{"compound": "monoclinic ZrO2", "space_group": "#14", "system": "germanium–carbon complex (Ge_Zr–C_O), lowest formation energy configuration for each q", "method": "hybrid DFT (HSE06)", "remark": "not checked against measurements", "change in charged-state formation energy at E_F = VBM, q = -2, hydrostatic ΔV/V = -1.5% [meV]": 134, "change in charged-state formation energy at E_F = VBM, q = -2, hydrostatic ΔV/V = +1.5% [meV]": -92, "strain-induced shift in formation energy under -2% in-plane biaxial strain on (001), q = -2, E_F = E_VBM [meV]": 295, "strain-induced shift in formation energy under +2% in-plane biaxial strain on (001), q = -2, E_F = E_VBM [meV]": -236, "formation energy change ΔE_form at the VBM for defect charge -2 (uniaxial stress ∥ [100], -1% strain) [meV]": 153, "formation energy change ΔE_form at the VBM for defect charge -2 (uniaxial stress ∥ [100], +1% strain) [meV]": -149}
{"compound": "B4 ZnO", "system": "substitutional palladium on the zinc site, lowest formation energy configuration for each q", "method": "hybrid DFT (HSE06)", "remark": "not checked against measurements", "hydrostatic strain-induced shift in formation energy for charge state q = 0 at ΔV/V = -1.5% [meV]": 73, "hydrostatic strain-induced shift in formation energy for charge state q = 0 at ΔV/V = +1.5% [meV]": -72, "change in defect formation energy at -2% biaxial strain in the (001) plane for charge state 0 [meV]": 165, "change in defect formation energy at +2% biaxial strain in the (001) plane for charge state 0 [meV]": -181, "E_form(ε = -1%) − E_form(ε = 0), uniaxial σ ∥ [100], q = 0, lowest-energy orientation [meV]": 6, "E_form(ε = +1%) − E_form(ε = 0), uniaxial σ ∥ [100], q = 0, lowest-energy orientation [meV]": -56}
{"compound": "β-Ga2O3", "space_group": "#12", "system": "zinc–chlorine complex (Zn_Ga–Cl_O), lowest formation energy configuration for each q", "method": "hybrid DFT (HSE06)", "remark": "not checked against measurements", "change in charged-state formation energy at E_F = VBM, q = +2, hydrostatic ΔV/V = -1.5% [meV]": 212, "change in charged-state formation energy at E_F = VBM, q = +2, hydrostatic ΔV/V = +1.5% [meV]": -216, "strain-induced shift in formation energy under -2% in-plane biaxial strain on (001), q = +2, E_F = E_VBM [meV]": 241, "strain-induced shift in formation energy under +2% in-plane biaxial strain on (001), q = +2, E_F = E_VBM [meV]": -88, "formation energy change ΔE_form at the VBM for defect charge +2 (uniaxial stress ∥ [100], -1% strain) [meV]": -35, "formation energy change ΔE_form at the VBM for defect charge +2 (uniaxial stress ∥ [100], +1% strain) [meV]": 38}
{"compound": "4H-SiC", "space_group": "P63mc", "system": "Mg on Si's site next to Mg on Si's site, in its lowest form at each charge", "method": "hybrid DFT (HSE06)", "remark": "the spin is unsure; not checked against measurements", "hydrostatic strain-induced shift in formation energy for charge state q = 0 at ΔV/V = -1.5% [meV]": 328, "hydrostatic strain-induced shift in formation energy for charge state q = 0 at ΔV/V = +1.5% [meV]": -327, "change in defect formation energy at -2% biaxial strain in the (001) plane for charge state 0 [meV]": 799, "change in defect formation energy at +2% biaxial strain in the (001) plane for charge state 0 [meV]": -912, "E_form(ε = -1%) − E_form(ε = 0), uniaxial σ ∥ [100], q = 0, lowest-energy orientation [meV]": 138, "E_form(ε = +1%) − E_form(ε = 0), uniaxial σ ∥ [100], q = 0, lowest-energy orientation [meV]": -209}